{"compound": "ordered Cs0.5Rb1.5TlInTe2", "space_group": "Pm", "method": "r²SCAN", "mean distance from Cs to its 6 nearest neighbours [Å]": 3.833, "mean distance from Rb to its 6 nearest neighbours [Å]": 3.715}